Simulation summary

α-cristobalite SiO2(101) with 4.9 single silanols per nm², gain peak (mostly the bend of OH bonded to Hf and Si) in the infrared difference spectrum (after less before, reacting groups only, field normal to the surface, 20 cm-1 line width) of the step Ge-O-H* + HfCl4 → Ge-O-HfCl3* + HCl (earlier: GeCl4 binds at O-H and loses Cl as HCl, then H2O replaces the grafted group's Cl with OH, releasing HCl (three times)), 1.6 nm² cell
functional: r2SCAN+rVV10
remark: such values missed their lab check in r2SCAN+rVV10; the product may have lower forms
harmonic vibrational wavenumber ν̃: 1227 cm⁻¹

fluorinated monoclinic HfO2(001) surface with 7.6 bridging F atoms per nm², surface Hf atom (bonded to 4 O and 2 F, and to As of the adsorbate; 1.0 Å below the adsorbate-free surface's top heavy atom) beside intact adsorbed AsH3, coverage 0.95 per nm²
functional: HSE06 ΔSCF on r2SCAN+rVV10 geometries
remark: its lab check passed, but had no case like this; one of several forms of this termination; the surface is metastable, as it has a lower form; its calibration, in a metal, may not carry over; less sure for a transition metal in a compound
Hf 4f7/2 binding energy (referenced to the vacuum level of the adsorbate-free surface, calibrated to one measured line): 22.59 eV